Calculated properties

## In₅IrZr in #123
PBEsol results
remark: without LO-TO splitting
highest-frequency Γ mode without LO–TO splitting: 193 cm⁻¹

## Hg₂LiBSe₄ in #82, +3% biaxial strain in the (001) plane
PBEsol results
remark: doubtful
ε∞ (isotropic average): 10.32
long-wavelength index of refraction (isotropic average): 3.213

## NaBrF₂ in #194, on the lattice of NaClF2
PBEsol results
remark: without LO-TO splitting
highest-frequency Γ mode without LO–TO splitting: 548 cm⁻¹

## ordered Ga₀.₈Al₀.₂As in #82
HSE06 results
calculated minimum vertical band gap: 1.600 eV
experiment: Ga0.8Al0.2As (alloy, F-43m): band gap = 1.7 eV (film, host layers of quantum well solar cell)

## rhombohedral CuLaO₃, +2.4% uniaxial strain along [0001], other dimensions held
HSE06 results
DOS near EF (about ±0.2 eV): 0.204 states/eV per atom

## RuMoNb₂ in #225
PET-OMAD-S (machine-learned potential) results
remark: without LO-TO splitting
highest-frequency Γ mode without LO–TO splitting: 229 cm⁻¹

## InAsS in #11
PET-OMAD-S (machine-learned potential) results
bulk modulus K: 60 GPa

## InGa4P5 in R3m
PBEsol results
shear sound speed (polycrystalline): 3.299 km/s
ΘD (elastic): 394.6 K

## Zn₃AuPt₂ in #123, at 3 GPa
AM05 results
DOS near EF (about ±0.2 eV): 0.259 states/eV per atom

## SnHg₂GeP₄ in #82
vdW-DF-C09 results
ΔHf: -0.06 eV atom⁻¹

## MgSi5 in P-6m2
mBEEF results
DOS near EF (about ±0.2 eV): 0.369 states/eV per atom

## Hg₃Zn₂MgS₅Se in #8
LAK results
remark: doubtful: it includes the strain energy of another functional's geometry
ΔHf: -0.64 eV atom⁻¹

## AuRu in #164
PBEsol results
bulk modulus K: 222 GPa

## magnesium telluride (MgTe) in #136
r²SCAN results
κl,avg (300 K): 5.822 W/(m·K)
κL perpendicular to c at room temperature: 5.295 W/(m·K)
c-axis component of the lattice thermal conductivity tensor at room temperature: 6.876 W/(m·K)
average lattice thermal conductivity of the isotopically pure crystal at room temperature: 6.007 W/(m·K)

## IrNbTa₂ in #225
PET-MAD-S 1.6 (machine-learned potential) results
V/N: 16.7 Å³/atom

## RbNaMgO2 in C2/c, +1.5% biaxial strain in the (001) plane
evGW0@r²SCAN results
calculated bandgap: 5.25 eV

## CoTaGe in #129, on the lattice of ZrCoGe
r²SCAN+rVV10 results
DOS near EF (about ±0.2 eV): 0.440 states/eV per atom

## iodine(I) bromide (IBr) in #63
PET-OMat-S+D3(BJ) (machine-learned potential) results
remark: doubtful: it relaxed to a cell whose proportions differ from the given one's by over 8%
lowest zone-centre optic mode frequency (negative when imaginary): 36.16 cm⁻¹

## Y3PdAg2 in P-3m1
PBEsol results
remark: without LO-TO splitting
highest-frequency Γ mode without LO–TO splitting: 154 cm⁻¹

## LT-PtTiGe, at 6 GPa
MS2 results
V/N: 16.8 Å³/atom

## TaZrMn4 in F-43m, on the lattice of HfZrMn4
PBEsol+DMFT results
maximum long-time d-shell magnetic moment in the paramagnetic phase: 0.880 μ_B
maximum equal-time d-shell moment: 2.206 μ_B
QP mass enhancement: 1.877

## ordered Si₀.₈₇₅Ge₀.₁₂₅ in #215
HSE06 results
remark: doubtful: it includes the strain energy of another functional's geometry
ΔHf: 0.00 eV atom⁻¹

## B₃Al₂As₄Sb in #160
AM05 results
remark: doubtful: the gap is so narrow that the bands may be inverted
conduction-band effective mass: 0.24 m0

## PtCo₃Ru₂V₂ in #69
PBEsol results
longitudinal wave speed cL in a polycrystal: 6.640 km/s
shear sound speed (polycrystalline): 3.797 km/s
ΘD (elastic): 547.2 K